r²SCAN run on H interstitial near where pseudomorphic Al0.5Ga0.5N meets the (0001) face of GaN, 2.4 Å into the Al0.5Ga0.5N from interface 1, the Ga face, (0001), of GaN against Al0.5Ga0.5N, bonded to 1 N at charge +1, bonded to 1 Al + 2 Ga at charge -1 (remark: one site in one model; the same calculation in HSE06 missed its lab check) finished: E_t − E_v (+1/-1), GaN = 2.10 eV
LAK on r2SCAN geometries run on In-Ga-O in the amorphous phase (In:Ga at. ratio 1:2), O atom (bonded to 2 In and 2 Ga; 2.79 Å from the defect) at interstitial H (charge +1; as a hydroxyl; nearest metals Ga at 2.3 Å, Ga at 2.5 Å, Ga at 2.6 Å, In at 2.8 Å and In at 2.9 Å) (remark: such values missed their lab check; a learned potential made the glass) finished: electric quadrupole coupling constant C_Q of the O-17 nucleus = -3.02 MHz
BEEF-vdW on rev-vdW-DF2 geometries run on bare La2O3(0001) in its hexagonal polymorph, ordered monolayer of the phosphonic acid C10H6F17O3P (R-PO(OH)2 → RPO3H* + H*, R = 1H,1H,2H,2H-perfluorodecyl, H* on a surface anion) (remark: this kind of calculation missed its lab check; at one density or more, protons moved, so the layer isn't quite the equation's product; at one density or more, includes a rearrangement of the surface) finished: molecular areal density of lowest energy per molecule (candidates 2.49, 2.99 and 3.74) = 2.49 molecules/nm²
HSE run on ferroelectric orthorhombic HfO2, Zr–Ta complex (Zr_Hf–Ta_Hf), charge -1, spin 1, about C1 symmetry, nucleus: Zr with 7 O at 2.06 to 2.32 Å, part of the defect, 3.34 Å from the atom with the most spin (remark: hardly checked against measurements for such a metal; the electron may be partly the host's own; the isotropic part lacks core polarization) finished: ⁹¹Zr anisotropic hyperfine coupling constant b (A∥ = a + 2b) = -0.62 MHz
r²SCAN run on sapphire (Al2O3), Ta interstitial defect (Ta_i), net spin moment: 1 μB for charge +2, 2 μB for charge +1 (remark: one charge is never the lowest (negative U); such barriers missed their lab check, and real ones can be far lower) finished: classical electron capture barrier at charge +2 from the configuration coordinate diagram = 0.65 eV, Marcus electron-capture barrier, q = +2 = 0.63 eV
r2SCAN molecular dynamics run on bare buckled-dimer Ge(100)-p(2×2) + Br (6.3 nm⁻²), recoil ejection of GeBr from the surface, 7.012 eV center-of-mass recoil of GeBr along the outward normal, with its Ge atom 2.18 Å below the highest atom and 3 Ge-Ge bonds to the substrate, cell area 1.28 nm², T = 0 K, one trajectory finished: potential energy gained by the system at time 17.18 fs = 0.71 eV, potential energy gained by the system at time 39.28 fs = 2.25 eV, potential energy gained by the system at time 60.11 fs = 3.16 eV, potential energy gained by the system at time 88.26 fs = 3.75 eV, potential energy gained by the system at time 118.31 fs = 4.18 eV, potential energy gained by the system at time 154.31 fs = 4.44 eV
ωB97M-V/SMD//B3LYP-D4 run on first transition state for oxidising the Ge-Se bond of the cluster GeH2(OH)-SeGeH3 (modelling GeSe) with H2O2 in water, 3 further explicit waters, etchant at 1 mol/L, multistep oxidation; at this point: Se-O forms, O-O breaks and 2 H transfers (remark: probably too high, as this functional overestimates saddles with a long O-O bond) finished: Wiberg bond index (WBI) for the Ge-Se bond to the departing group = 0.88, IAO charge on the central Ge atom = 0.88 e, leaving-selenium IAO charge = -0.15 e
rev-vdW-DF2 run on dicobalt hexacarbonyl tert-butylacetylene adsorbed on bare Ta(110), coverage 0.81 per nm², reacted: split into Co2C12H9O6 (on Ta) and H (on Ta), 1 C-H bond opened (remark: the same calculation in r2SCAN+rVV10 missed its lab check; other products may be lower) finished: reaction energy for chemisorption from the gas, with reaction at the surface (negative = exothermic) = -11.54 eV